r2SCAN meta-GGA predicts that CoRhZr$_{2}$ (Cmcm, no. 63) has a θ$_{D}$ from the mean sound velocity of 331.7 K.

r2SCAN meta-GGA predicts that W$_{5}$Ta$_{2}$Al (Pm, no. 6) has a θ$_{D}$ from the mean sound velocity of 332.7 K.

DFT (PBEsol) predicts that MoTi$_{3}$N$_{2}$ (C2/m, no. 12) has a θ$_{D}$ from the mean sound velocity of 565.1 K.

HSE06 hybrid DFT gives In$_{5}$Zn$_{2}$Zr$_{4}$ (P2/m, no. 10) a θ$_{D}$ from the mean sound velocity of 335.3 K.

DFT (PBEsol) predicts that Y$_{2}$MgCa (P4/mmm, no. 123) has a θ$_{D}$ from the mean sound velocity of 267.9 K.

DFT (PBEsol) gives Ta$_{3}$Zr$_{2}$Si$_{4}$ (P2$_{1}$/c, no. 14) a θ$_{D}$ from the mean sound velocity of 465.5 K.

PET-OMat-S (machine-learned potential) predicts that TaSiGe (P3$_{1}$12, no. 151) has a θ$_{D}$ from the mean sound velocity of 435.1 K.

MACE-MPA-0 (machine-learned potential) predicts that Rb$_{3}$CsOBr$_{2}$ (Immm, no. 71) has a θ$_{D}$ from the mean sound velocity of 137.7 K.

HSE06 hybrid DFT predicts that La$_{3}$Ba$_{3}$AsP$_{2}$Se$_{3}$ (Cm, no. 8) has a θ$_{D}$ from the mean sound velocity of 258.6 K.

DFT (PBEsol) gives Pd$_{8}$Si$_{2}$S (C2/m, no. 12) a θ$_{D}$ from the mean sound velocity of 269.2 K.

r2SCAN meta-GGA gives AgInZrTe3 (P21/m) a θ$_{D}$ from the mean sound velocity of 161.7 K.

DFT (PBEsol) predicts that FeNa$_{3}$SiCO$_{7}$ (P2$_{1}$/m, no. 11) (remark: not the ground state) has a θ$_{D}$ from the mean sound velocity of 427.4 K.

Stillinger-Weber (force field) gives Zn2Hg2S3Se (Pm) a θ$_{D}$ from the mean sound velocity of 229.7 K.

PET-MAD-S 1.6 (machine-learned potential) predicts that Au4In4Sn3Bi (Pm) has a θ$_{D}$ from the mean sound velocity of 102.9 K.

DFT (PBEsol) predicts that MnAlSi (Pnma) has a θ$_{D}$ from the mean sound velocity of 765.2 K.

PET-OMat-S (machine-learned potential) gives Ag$_{3}$Ni$_{2}$Co$_{3}$ (Cmmm, no. 65) a θ$_{D}$ from the mean sound velocity of 323.1 K.

DFT (PBEsol) gives AlCu$_{2}$Ca (R-3m, no. 166) a θ$_{D}$ from the mean sound velocity of 353.7 K.

DFT (PBEsol) gives Ti$_{2}$WHfO$_{8}$ (Cmmm, no. 65) a θ$_{D}$ from the mean sound velocity of 549.5 K.

DFT (PBEsol) predicts that CaMgLa2 (P4/mmm) has a θ$_{D}$ from the mean sound velocity of 193.7 K.

DFT (PBEsol) gives RhIn$_{3}$Na$_{4}$Se$_{8}$ (R-3m, no. 166) a θ$_{D}$ from the mean sound velocity of 256.8 K.

MACE-MPA-0 (machine-learned potential) gives Pd$_{4}$Ni$_{2}$Co$_{6}$Fe$_{3}$ (Cm, no. 8) a θ$_{D}$ from the mean sound velocity of 398.1 K.

r2SCAN meta-GGA predicts that Fe$_{4}$ULiP$_{4}$ (Cmmm, no. 65) has a θ$_{D}$ from the mean sound velocity of 529.1 K.

DFT (PBEsol) gives Ag$_{6}$La$_{5}$Sr (Cmmm, no. 65) a θ$_{D}$ from the mean sound velocity of 172.3 K.

r2SCAN meta-GGA gives Sn$_{5}$Sr$_{3}$ (Cmcm, no. 63) a θ$_{D}$ from the mean sound velocity of 203.7 K.